{"compound": "Sc2MnPd9", "space_group": "P4/mmm", "system": "Hf substituting for Sc, 1 in 4", "method": "PET-OMat-S (machine-learned potential)", "substitution energy E_sub [eV]": -0.31}
{"compound": "AgNO3", "space_group": "R-3c", "system": "Cu substituting for Ag, 1 in 6", "method": "PBEsol", "substitution energy E_sub [eV]": 0.05}
{"compound": "Zr2FePtSb2", "space_group": "I-42d", "system": "Mn substituting for Fe, 1 in 4", "method": "optPBE-vdW", "substitution energy E_sub [eV]": 0.79}
{"compound": "AlPt4Sc2Si", "space_group": "No. 38", "system": "point defect Zn(Pt) (next to 2 Al, 4 Pt, 4 Sc and 1 Si), 1/24 substitution", "method": "MACE-MPA-0 (machine-learned potential)", "substitution energy E_sub [eV]": 1.36}